Calculated properties

RbYMnWO6 [P21] by r2SCAN meta-GGA -> bulk modulus 71 GPa
MgSbF5 [P21/c] by r2SCAN meta-GGA -> bulk modulus 48 GPa
YHfNi [Cmcm] by r2SCAN meta-GGA -> bulk modulus 81 GPa
silver diphosphide [P21/c] by r2SCAN meta-GGA -> bulk modulus 72 GPa
Co3Ga2Ge [Cmmm] by r2SCAN meta-GGA -> bulk modulus 186 GPa
delafossite silver aluminum oxide [R-3m] by r2SCAN meta-GGA -> bulk modulus 176 GPa
Ag3Au5 [Cmmm] by r2SCAN meta-GGA -> bulk modulus 134 GPa
BaCaTe4 [P4/nbm] by r2SCAN+rVV10 -> bulk modulus 37 GPa
CaCu5-type ThNi5 by r2SCAN meta-GGA -> bulk modulus 173 GPa
Mg5O4(OH)2 [R-3m] by r2SCAN+rVV10 -> bulk modulus 111 GPa
Mg5SeS4 [R-3m] by r2SCAN meta-GGA -> bulk modulus 77 GPa
BaAg2GeTe4 [I222] by r2SCAN+rVV10 -> bulk modulus 30 GPa
Zr2Mn3Ni [R-3m] by r2SCAN meta-GGA -> bulk modulus 109 GPa
La3Si2 [P4/mbm] by DFT (PBEsol) -> bulk modulus 62 GPa
AcAgBi2 [P4/nmm] by r2SCAN+rVV10 -> bulk modulus 58 GPa
V3GaN [Cmcm] by r2SCAN meta-GGA -> bulk modulus 155 GPa
CaBeAsF [P4/nmm] by r2SCAN meta-GGA -> bulk modulus 74 GPa
Fe7Ni3 [P4/mmm] by r2SCAN meta-GGA -> bulk modulus 183 GPa
Ca3Mg2Ni13 [R-3m] by r2SCAN meta-GGA -> bulk modulus 120 GPa
Cr3P [I-4] by r2SCAN meta-GGA -> bulk modulus 109 GPa
C7H7N2SBr [C2/c] by r2SCAN+D4 -> bulk modulus 10 GPa
Ti4AlSb2 [I4/mcm] by r2SCAN meta-GGA -> bulk modulus 86 GPa
KCaCuMg2V3O12 [C2/c] by r2SCAN+U -> bulk modulus 94 GPa
Hg3In2Te6 [C2] by r2SCAN meta-GGA -> bulk modulus 28 GPa
ZnHfN2 [P3m1] by r2SCAN meta-GGA -> bulk modulus 200 GPa
CaY2Te4 [P2/m] by r2SCAN+rVV10 -> bulk modulus 37 GPa
Nb8Mn [I4/mmm] by r2SCAN meta-GGA -> bulk modulus 151 GPa
NaAlSiO4 [P21/m] by r2SCAN meta-GGA -> bulk modulus 111 GPa; vs expt.: NaAlSiO4 (calcium ferrite type, Pnma): bulk modulus 185 GPa (third-order Birch-Murnaghan fit, K0 and K0' both refined, X-ray diffraction)
SrIr4B4 [P42/n] by DFT (PBEsol) -> bulk modulus 235 GPa
CuRuO4 [Cmmm] by r2SCAN meta-GGA -> bulk modulus 205 GPa
LiZrAs [P4/nmm] by r2SCAN meta-GGA -> bulk modulus 90 GPa
Sr8Cu3In4N5 [Immm] by r2SCAN meta-GGA -> bulk modulus 54 GPa